Simulation summary

formula & system & functional & remark & Bader charge of Ar [e] & largest displacement of an atom of the glass [Å] & strain energy of the glass [eV] \\
\hline
SiO$_{2}$ (amorphous) & one Ar atom, at one cell's bottleneck, in a ring of 7 Si and 7 O atoms, centred 2.2 Å from the nearest atom of the undisturbed glass, closest contact Ar to O 2.57 Å, at the transition state & r2SCAN+rVV10 & a learned potential made the glass & -0.01 & 0.39 & 0.46 \\